underdense amorphous InGaZnO$_{4}$ of density 5.24 g/cm³, O atom (bonded to 1 In and 2 Zn; 3.42 Å from the defect) at an O vacancy (charge +2; the missing O was bonded to 2 In and 2 Zn; nearest metals Zn at 2.3 Å, In at 2.5 Å, Zn at 3.1 Å, Ga at 3.3 Å and In at 3.3 Å) | DFT-r2SCAN (remark: not checked against measurements; a learned potential made the glass; without the cell's charged background, about 0.2 eV higher per unit of positive charge; with the core hole its sign may differ) | initial-state O 1s core-level binding energy shift relative to the O average in the defect-free film -0.49 eV | O 1s binding energy shift in the initial-state approximation, relative to the same atom without the defect 0.25 eV
amorphous In-Ga-Zn oxide (In:Ga:Zn = 2:2:1), O atom (bonded to 2 Ga and 1 Zn; 2.87 Å from the defect) at interstitial H (charge -1; as H on metal; nearest metals Ga at 1.6 Å, In at 2.5 Å, Zn at 3.3 Å, Zn at 3.3 Å and In at 3.3 Å) | DFT-r2SCAN (remark: not checked against measurements; a learned potential made the glass; usually not the lowest form at this charge; without the cell's charged background, about 0.2 eV higher per unit of positive charge; with the core hole its sign may differ) | initial-state O 1s core-level binding energy shift relative to the O average in the defect-free film -0.25 eV | O 1s binding energy shift in the initial-state approximation, relative to the same atom without the defect -0.33 eV
non-crystalline In–Ga–Zn oxide with [In]:[Ga]:[Zn] = 1:3:6, O atom (bonded to 2 Ga and 1 Zn; 3.07 Å from the defect) at interstitial H (charge -1; as H on metal; nearest metals Zn at 1.7 Å, In at 1.9 Å, Zn at 2.8 Å, Zn at 2.9 Å and Zn at 3.2 Å) | DFT-r2SCAN (remark: not checked against measurements; a learned potential made the glass; usually not the lowest form at this charge; without the cell's charged background, about 0.2 eV higher per unit of positive charge; with the core hole its sign may differ) | initial-state O 1s core-level binding energy shift relative to the O average in the defect-free film 0.27 eV | O 1s binding energy shift in the initial-state approximation, relative to the same atom without the defect -0.26 eV
non-crystalline In–Ga–Zn oxide with [In]:[Ga]:[Zn] = 3:1:1, O atom (bonded to 3 In; 3.78 Å from the defect) at an O vacancy holding one H (charge -1; as H on metal; the missing O was bonded to 3 In; nearest metals In at 1.8 Å, In at 2.0 Å, In at 2.5 Å, Zn at 2.6 Å and In at 3.6 Å) | DFT-r2SCAN (remark: not checked against measurements; a learned potential made the glass; metals trap two of the electrons, and in HSE06 such forms are almost never as stable as charge +1; without the cell's charged background, about 0.2 eV higher per unit of positive charge; with the core hole its sign may differ) | initial-state O 1s core-level binding energy shift relative to the O average in the defect-free film -0.35 eV | O 1s binding energy shift in the initial-state approximation, relative to the same atom without the defect -0.23 eV
non-crystalline In–Ga–Zn oxide with [In]:[Ga]:[Zn] = 2:1:2, O atom (bonded to 1 In, 1 Ga and 1 Zn; 2.95 Å from the defect) at interstitial H (charge -1; as H on metal; nearest metals Zn at 1.6 Å, In at 2.0 Å, Zn at 2.8 Å, Zn at 3.5 Å and Zn at 3.6 Å) | DFT-r2SCAN (remark: not checked against measurements; a learned potential made the glass; usually not the lowest form at this charge; without the cell's charged background, about 0.2 eV higher per unit of positive charge; with the core hole its sign may differ) | initial-state O 1s core-level binding energy shift relative to the O average in the defect-free film -0.13 eV | O 1s binding energy shift in the initial-state approximation, relative to the same atom without the defect -0.09 eV
non-crystalline In–Ga–Zn oxide with [In]:[Ga]:[Zn] = 1:3:2, O atom (bonded to 2 In and 1 Ga; 3.82 Å from the defect) at interstitial H (charge -1; as a hydroxyl; nearest metals Ga at 2.4 Å, Zn at 2.6 Å, In at 3.0 Å, Ga at 3.1 Å and Zn at 3.3 Å) | DFT-r2SCAN (remark: not checked against measurements; a learned potential made the glass; metals trap two of the electrons, and in HSE06 such forms are almost never as stable as charge +1; includes a lasting rearrangement of the glass; without the cell's charged background, about 0.2 eV higher per unit of positive charge; with the core hole its sign may differ) | initial-state O 1s core-level binding energy shift relative to the O average in the defect-free film 0.11 eV | O 1s binding energy shift in the initial-state approximation, relative to the same atom without the defect 0.05 eV
a-Ga$_{2}$O$_{3}$, O atom (bonded to 3 Ga; 2.97 Å from the defect) at interstitial H (charge -1; as a hydroxyl; nearest metals Ga at 2.4 Å, Ga at 2.4 Å, Ga at 2.8 Å, Ga at 3.0 Å and Ga at 3.3 Å) | DFT-r2SCAN (remark: not checked against measurements; a learned potential made the glass; metals trap two of the electrons, and in HSE06 such forms are almost never as stable as charge +1; includes a lasting rearrangement of the glass; without the cell's charged background, about 0.2 eV higher per unit of positive charge; with the core hole its sign may differ) | initial-state O 1s core-level binding energy shift relative to the O average in the defect-free film -0.40 eV | O 1s binding energy shift in the initial-state approximation, relative to the same atom without the defect -0.42 eV
indium zinc oxide (amorphous, 2 In per 1 Zn), O atom (bonded to 4 In; 3.06 Å from the defect) at an O vacancy holding one H (charge +1; as H on metal; the missing O was bonded to 4 In; nearest metals In at 2.1 Å, In at 2.2 Å, In at 2.6 Å, In at 3.0 Å and In at 3.5 Å) | DFT-r2SCAN (remark: not checked against measurements; a learned potential made the glass; without the cell's charged background, about 0.2 eV higher per unit of positive charge; with the core hole its sign may differ) | initial-state O 1s core-level binding energy shift relative to the O average in the defect-free film 0.10 eV | O 1s binding energy shift in the initial-state approximation, relative to the same atom without the defect 0.11 eV
amorphous In-Ga-Zn oxide (In:Ga:Zn = 1:1:4), O atom (bonded to 4 Zn; 3.23 Å from the defect) at interstitial H (charge -1; as H on metal; nearest metals Zn at 1.7 Å, In at 2.0 Å, Zn at 2.4 Å, Zn at 3.1 Å and Ga at 3.3 Å) | DFT-r2SCAN (remark: not checked against measurements; a learned potential made the glass; usually not the lowest form at this charge; without the cell's charged background, about 0.2 eV higher per unit of positive charge; with the core hole its sign may differ) | initial-state O 1s core-level binding energy shift relative to the O average in the defect-free film 0.03 eV | O 1s binding energy shift in the initial-state approximation, relative to the same atom without the defect 0.17 eV
indium gallium oxide (amorphous, 1 In per 2 Ga), O atom (bonded to 3 Ga; 3.08 Å from the defect) at an O vacancy (charge +2; the missing O was bonded to 1 In and 2 Ga; nearest metals Ga at 1.7 Å, Ga at 1.9 Å, In at 2.2 Å, In at 3.2 Å and Ga at 3.5 Å) | DFT-r2SCAN (remark: not checked against measurements; a learned potential made the glass; without the cell's charged background, about 0.2 eV higher per unit of positive charge; with the core hole its sign may differ) | initial-state O 1s core-level binding energy shift relative to the O average in the defect-free film 1.01 eV | O 1s binding energy shift in the initial-state approximation, relative to the same atom without the defect 0.38 eV
indium gallium oxide (amorphous, 2 In per 1 Ga), O atom (bonded to 4 In; 3.88 Å from the defect) at interstitial H (charge -1; as a hydroxyl; nearest metals In at 2.5 Å, Ga at 2.5 Å, In at 2.6 Å, In at 2.6 Å and In at 2.9 Å) | DFT-r2SCAN (remark: not checked against measurements; a learned potential made the glass; it may ionize in a larger cell; metals trap two of the electrons, and in HSE06 such forms are almost never as stable as charge +1; includes a lasting rearrangement of the glass; without the cell's charged background, about 0.2 eV higher per unit of positive charge; with the core hole its sign may differ) | initial-state O 1s core-level binding energy shift relative to the O average in the defect-free film 0.03 eV | O 1s binding energy shift in the initial-state approximation, relative to the same atom without the defect -0.07 eV
non-crystalline In–Ga–Zn oxide with [In]:[Ga]:[Zn] = 3:1:2, O atom (bonded to 1 In, 1 Ga and 2 Zn; 2.62 Å from the defect) at interstitial H (charge -1; as H on metal; nearest metals Zn at 1.7 Å, Ga at 1.8 Å, In at 2.6 Å, Ga at 3.2 Å and Zn at 3.2 Å) | DFT-r2SCAN (remark: not checked against measurements; a learned potential made the glass; usually not the lowest form at this charge; without the cell's charged background, about 0.2 eV higher per unit of positive charge; with the core hole its sign may differ) | initial-state O 1s core-level binding energy shift relative to the O average in the defect-free film 0.24 eV | O 1s binding energy shift in the initial-state approximation, relative to the same atom without the defect -0.25 eV